compound, case, functional, remark, Cl-Cl distance at the transition state (a bond that the reaction breaks) [Å], lower bound on the transition state's imaginary frequency [cm-1]
"Ge(111), with one F on each top Ge atom", "etch step Cl2(g) → Cl (on a further Ge) + Cl (on a further Ge), with the surface's Ge-Ge and Ge-Ge parted, and Ge-F formed (the first reaction of Cl2 near the Ge-Ge back bond of (*Ge)GeF3; once the site has reacted with 2 F2), 1.25 nm² cell", r²SCAN+rVV10, an adsorbed atom starts beneath the surface, 2.36, 107